one Pb adatom on free-standing monolayer 1H-MoS2 with a pore made by emptying the three S columns around one ring was studied in rev-vdW-DF2 on r2SCAN+rVV10 geometries (remark: not checked against measurements; leaving the opening costs more), where its barrier to pass through the sheet from where it lands equals 2.91 eV.

SiH2I/NbSi2(10-12) (Si termination, CH3O precoverage 7.8 nm⁻²) (simulation cell of 1.53 nm² in the surface plane) was studied in rev-vdW-DF2 (remark: the surface itself rearranges; the layer rearranges into a higher form than its reference, and a lower one may exist; an adsorbed state may be short-lived), where its shortest bond from adsorbate Si to surface Si equals 2.47 Å, its shortest bond from adsorbate Si to surface Nb equals 2.62 Å, its shortest bond from adsorbate H to surface Nb equals 1.90 Å, its longest Si-H bond length within the adsorbate equals 1.80 Å and its Si-I bond length within the adsorbate equals 2.61 Å.